DFT results

Compound & Case & Theory & Remark & Initial-state O 1s core-level shift (CLS) from the mean O binding energy in the defect-free film [eV] & Initial-state oxygen 1s core-electron binding energy minus that of the same atom without the defect [eV] \\
\hline
underdense amorphous InGaZnO$_4$ of density 5.24 g/cm³ & O atom (bonded to 1 In and 3 Zn; 3.22 Å from the defect) at interstitial H (charge +1; as a hydroxyl; nearest metals Zn at 2.4 Å, In at 2.6 Å, Zn at 2.6 Å, Zn at 2.8 Å and In at 2.9 Å) & r²SCAN & not checked against measurements; a learned potential made the glass; without the cell's charged background, about 0.2 eV higher per unit of positive charge; with the core hole its sign may differ & 0.12 & 0.15 \\